Au2MgMo (#123)
functional: PET-OMAD-S (machine-learned potential)
bulk modulus B: 152 GPa

ZnCu3O4 (Pm-3m)
functional: vdW-DF3-opt1
remark: doubtful: the cell and its end members may not have kept one structure
ZnO–CuO mixing energy (Fm-3m endmembers as reference): 0.187 meV/atom

Ga2N4ScY (#123)
functional: HSE
calculated band gap: 0.00 eV

Mn5Ru (#65)
functional: SevenNet-0 (machine-learned potential)
remark: doubtful: it relaxed to a cell whose proportions differ from the given one's by over 8%
polycrystalline shear modulus in the Voigt-Reuss-Hill approximation: 66.18 GPa
isotropic Young's modulus in the Voigt–Reuss–Hill (VRH) scheme: 184.6 GPa
Poisson's ratio (Hill): 0.394
speed of sound (longitudinal, polycrystalline): 6.392 km/s
S-wave velocity of the polycrystalline material: 2.670 km/s
Debye temperature derived from elastic moduli: 401.8 K

ordered VS1.5Se0.5 (#6)
functional: rVV10
formation energy from the elements: -0.91 eV/atom

ordered Hf0.5Zr0.5STe (#8)
functional: rVV10
remark: without LO-TO splitting
top zone-centre optical mode: 293 1/cm

Na3TaS2Se2 (Fmm2)
functional: HSE
remark: without LO-TO splitting
top zone-centre optical mode: 437 1/cm

Br2IIn (#194)
functional: HSE
calculated band gap: 2.24 eV

NbTaC2 (R-3m)
functional: GGA-PBEsol
phonon resistivity ρ_ph perpendicular to c at room temperature: 17.43 μΩ·cm
phonon contribution to the c-axis resistivity at room temperature: 19.30 μΩ·cm
electron-phonon coupling constant λ: 0.755
mean free path of electrons at room temperature: 4.450 nm

MgS4SiTl2 (#121)
functional: PET-OMAD-S (machine-learned potential)
polycrystalline shear modulus in the Voigt-Reuss-Hill approximation: 11.71 GPa
isotropic Young's modulus in the Voigt–Reuss–Hill (VRH) scheme: 31.52 GPa
elastic stiffness coefficient c11: 52.81 GPa
elastic stiffness coefficient c12: 15.90 GPa
elastic stiffness coefficient c13: 21.50 GPa
elastic stiffness coefficient c33: 96.47 GPa

NiPdCu8In2 (Immm)
functional: HSEsol
volume per atom: 13.1 Å3/atom

ordered W0.25Mo0.75S0.25Se1.75 (#156), at a pressure of 4.5 GPa
functional: rVV10
volume per atom: 19.5 Å3/atom

GeNiSi (#216)
functional: GGA-PBEsol
softest optical mode frequency at q = 0 (negative if unstable): 227.6 1/cm
electron-phonon coupling constant λ: 0.334
mean free path of electrons at room temperature: 10.74 nm

BN (boron nitride) (#187), at a pressure of 4.5 GPa
functional: r2SCAN+rVV10
remark: doubtful
lattice contribution to the c-axis thermal conductivity at room temperature: 21.00 W/(m K)
expt.: BN (hexagonal (α-BN), P63/mmc) at ambient pressure: thermal conductivity 2.9 W/(m K) (along c)

AlCuIn4Te8 (#111)
functional: DFT-LDA
calculated min. direct gap: 0.251 eV

O6Sr3V2 (#139)
functional: HSE
volume per atom: 13.9 Å3/atom